| formula | space group | functional | result |
|---|---|---|---|
| cubic Si3 Y4 | I-43d, No. 220 | r2SCAN | absorption of a small sphere in water (400 to 700 nm) 17 μm²/μm³; absorption of a small sphere in water (700 to 1350 nm) 5.0 μm²/μm³ |
| triclinic C7H6BrN3O | P-1, No. 2 | r2SCAN+rVV10 | calculated least direct gap 3.16 eV |
| Pd6AgGa | P4/mmm | r2SCAN | interband ε2 (3 eV) 9.4; interband ε2 (5 eV) 5.6 |
| monoclinic Li1 Se6 Te2 Tl3 | C2/m, No. 12 | r2SCAN+rVV10 | mean Bader charge (Li) 0.90 e; mean Bader charge (Tl) 0.54 e; mean Bader charge (Te) 0.88 e; mean Bader charge (Se) -0.71 e |
| monoclinic Ir2 Ti1 Y2 | C2/c, No. 15 | r2SCAN | interband ε2 (3 eV) 16; interband ε2 (5 eV) 9.1 |
| Mg7Zr | P-6m2 | r2SCAN | field gradient Vzz (Zr) 5.70 ×10²¹ V/m²; field gradient's asymmetry (Zr) 0.00; quadrupole coupling size (Zr) 24.3 MHz; highest NQR line (Zr) 7.28 MHz |
| monoclinic C12H8N4Nd2O14 | C2/c, No. 15 | r2SCAN+rVV10 | shear modulus 14.2 GPa; Young's modulus 36.4 GPa; Poisson ratio 0.28; density 2.60 g/cm³; hydrostatic bulk modulus 24.1 GPa; universal anisotropy index 4.0 |
| trigonal gold diantimonide (AuSb2) | P-3m1, No. 164 | r2SCAN+rVV10 | states at Fermi level with spin-orbit coupling 0.47 per eV per atom |